DFT results

Within harmonic transition-state theory on r²SCAN+rVV10//rev-vdW-DF2, the dissociation of adsorbed CHOH into adsorbed COH and H on Ir(111) (remark: the same calculation in rev-vdW-DF2 missed its lab check on barriers) is found to have a log10(kf/s⁻¹) at 200 °C of 9.4, a log10(kf/s⁻¹) at 300 °C of 9.9, a log10(kf/s⁻¹) at 400 °C of 10.2 and a lg(k_rev/s⁻¹) at 300 °C, site-normalised, unit coverages of 2.2.
CH3CH* + O* -> CH2CH* + OH* on Ru (10-15) was studied in harmonic transition-state theory on r²SCAN+rVV10//rev-vdW-DF2 (remark: the same calculation in rev-vdW-DF2 missed its lab check on barriers), where its log₁₀(k1/s⁻¹), forward step, per site with θ = 1 for each adsorbed reactant, T = 200 °C equals -3.0, its log₁₀(k1/s⁻¹), forward step, per site with θ = 1 for each adsorbed reactant, T = 300 °C equals -0.4, its log₁₀(k1/s⁻¹), forward step, per site with θ = 1 for each adsorbed reactant, T = 400 °C equals 1.5 and its lg(k_rev/s⁻¹) at 300 °C, site-normalised, unit coverages equals -1.2.
the reaction MoO(OH)* + H* → MoO* + H2O* on Mo(321) was studied in harmonic transition-state theory on RPBE//rev-vdW-DF2 (remark: only an estimate, as no saddle converged), where its log₁₀(k1/s⁻¹), forward step, per site with θ = 1 for each adsorbed reactant, T = 200 °C equals -1.7, its log₁₀(k1/s⁻¹), forward step, per site with θ = 1 for each adsorbed reactant, T = 300 °C equals 0.9, its log₁₀(k1/s⁻¹), forward step, per site with θ = 1 for each adsorbed reactant, T = 400 °C equals 2.7 and its lg(k_rev/s⁻¹) at 300 °C, site-normalised, unit coverages equals 10.4.
the reaction CHCC* → CH* + C2* on Ni-terminated δ-Ni2Si(100) (axes b < a < c) was studied in harmonic transition-state theory on rev-vdW-DF2 (remark: this method missed its lab check on barriers), where its log10(kf/s⁻¹) at 200 °C equals -2.0, its log10(kf/s⁻¹) at 300 °C equals 0.6, its log10(kf/s⁻¹) at 400 °C equals 2.4 and its lg(k_rev/s⁻¹) at 300 °C, site-normalised, unit coverages equals 4.4.
Within harmonic transition-state theory on RPBE//rev-vdW-DF2, the reaction SiH2F* → SiH2* + F* on Rh(211) (remark: a bond is so stretched that an adsorbate may be little more than its pieces; only an estimate, as no saddle converged) is found to have a log10(kf/s⁻¹) at 200 °C of -0.4, a log10(kf/s⁻¹) at 300 °C of 1.8 and a log10(kf/s⁻¹) at 400 °C of 3.4.
the reaction Al(CH3)F2* → AlF2* + CH3* on Al-terminated γ-TiAl(110) was studied in harmonic transition-state theory on RPBE//rev-vdW-DF2 (remark: only an estimate, as no saddle converged), where its log10(kf/s⁻¹) at 200 °C equals 4.1, its log10(kf/s⁻¹) at 300 °C equals 5.6, its log10(kf/s⁻¹) at 400 °C equals 6.7, its lg(k_rev/s⁻¹) at 300 °C, site-normalised, unit coverages equals 9.1 and its log10 of the reactive sticking coefficient at 300 °C equals -0.9.
*NH3 → *NH2 + *H on NbSi2(10-12) (Si-terminated) was studied in harmonic transition-state theory on optB88-vdW//rev-vdW-DF2 (remark: the same calculation in rev-vdW-DF2 missed its lab check on barriers), where its log10(kf/s⁻¹) at 200 °C equals 2.9, its log10(kf/s⁻¹) at 300 °C equals 4.6, its log10(kf/s⁻¹) at 400 °C equals 5.7, its lg(k_rev/s⁻¹) at 300 °C, site-normalised, unit coverages equals -3.1 and its log10 of the reactive sticking coefficient at 300 °C equals -4.3.
the reaction SiF3* → SiF2* + F* on Si-terminated C49-TiSi2(021) (axes a < c < b) was studied in harmonic transition-state theory on optB88-vdW//rev-vdW-DF2 (remark: the same calculation in rev-vdW-DF2 missed its lab check on barriers), where its log10(kf/s⁻¹) at 200 °C equals 4.2, its log10(kf/s⁻¹) at 300 °C equals 5.6, its log10(kf/s⁻¹) at 400 °C equals 6.6 and its lg(k_rev/s⁻¹) at 300 °C, site-normalised, unit coverages equals 7.6.